a 3-layer stack of MoSi2N4 in AbBcBbA BaAcAaB AbBcBbA stacking (site order: bottom to top, uppercase = anion) was studied in HSE06 on r2SCAN+rVV10 geometries (remark: not checked against measurements), where its VB edge position at Γ relative to E_vac on the upper side equals -5.801 eV, its wavefunction weight on layer 1 from the bottom at the valence band edge E_v equals 22 %, its wavefunction weight on layer 2 from the bottom at the valence band edge E_v equals 56 %, its wavefunction weight on layer 3 from the bottom at the valence band edge E_v equals 22 %, its energy of the conduction band bottom at K with the top-side vacuum level set to zero equals -3.492 eV and its fraction of the CBM state localized on layer 1 from the bottom equals 33 %.
the AbA BcB AbA BcB polytype of 4-layer MoSe2 (site order: bottom to top, uppercase = anion) was studied in rev-vdW-DF2 (remark: not checked against measurements), where its valence band edge E_v relative to the vacuum above the top surface equals -5.262 eV and its conduction-band minimum (CBM) measured from the upper-surface vacuum level equals -4.316 eV.
an antiparallel bilayer of BN in Ab Ba stacking (site order: bottom to top, uppercase = anion) was studied in rev-vdW-DF2 with spin-orbit coupling (remark: not checked against measurements), where its vacuum-aligned VBM (upper-side vacuum as zero, at 0.95 of the Γ-to-K path) equals -6.016 eV, its wavefunction weight on layer 1 from the bottom at the valence band edge E_v equals 50 %, its wavefunction weight on layer 2 from the bottom at the valence band edge E_v equals 50 %, its CB edge position (M point) vs. top vacuum level equals -1.576 eV, its fraction of the CBM state localized on layer 1 from the bottom equals 50 % and its fraction of the CBM state localized on layer 2 from the bottom equals 50 %.
4-layer WS2 with AbA BcB CbC BaB stacking (site order: bottom to top, uppercase = anion) was studied in rev-vdW-DF2 with spin-orbit coupling (remark: not checked against measurements), where its VB edge position at Γ relative to E_vac on the upper side equals -5.440 eV, its wavefunction weight on layer 1 from the bottom at the valence band edge E_v equals 7 %, its wavefunction weight on layer 2 from the bottom at the valence band edge E_v equals 35 %, its wavefunction weight on layer 3 from the bottom at the valence band edge E_v equals 43 %, its wavefunction weight on layer 4 from the bottom at the valence band edge E_v equals 15 % and its conduction band edge at a fraction 0.53 of the path from Γ to K with respect to the vacuum level above the slab equals -4.411 eV.
a parallel-aligned ZrSe2 homobilayer with AbC/AbC registry (site order: bottom to top, uppercase = anion) was studied in optB86b-vdW (remark: not checked against measurements), where its valence band edge E_v relative to the vacuum above the top surface equals -5.675 eV and its conduction-band minimum (CBM) measured from the upper-surface vacuum level equals -5.359 eV.
a bilayer of α-In2Se3 (fourfold side up) on α-In2Se3 (fourfold side down) in AbBcA BaCcB stacking (under a vertical pressure of 0.5 GPa, sites lettered from the bottom, anions in capitals) was studied in optB86b-vdW (remark: not checked against measurements; a layer's own planes slip at some shifts, so it may keep its form only by symmetry), where its valence band edge E_v relative to the vacuum above the top surface equals -5.163 eV and its conduction-band minimum (CBM) measured from the upper-surface vacuum level equals -4.665 eV.
a 5-layer stack of MoS2 in AbA CaC BcB AbA BaB stacking (site order: bottom to top, uppercase = anion) was studied in rev-vdW-DF2 (remark: not checked against measurements), where its valence band edge E_v relative to the vacuum above the top surface equals -5.433 eV and its conduction-band minimum (CBM) measured from the upper-surface vacuum level equals -4.544 eV.
an AbA CbC-stacked heterobilayer of Janus H-MoSTe (Te-Mo-S from bottom to top) on WSe2 (bottom-up stacking notation, uppercase anions, strained into a commensurate 1×1 cell) was studied in rev-vdW-DF2 with spin-orbit coupling (remark: not checked against measurements), where its vacuum-aligned VBM (upper-side vacuum as zero, at 0.06 of the Γ-to-K path) equals -6.153 eV, its wavefunction weight on layer 1 from the bottom at the valence band edge E_v equals 2 %, its wavefunction weight on layer 2 from the bottom at the valence band edge E_v equals 98 %, its conduction band edge at a fraction 0.56 of the path from Γ to K with respect to the vacuum level above the slab equals -5.237 eV, its fraction of the CBM state localized on layer 1 from the bottom equals 64 % and its fraction of the CBM state localized on layer 2 from the bottom equals 36 %.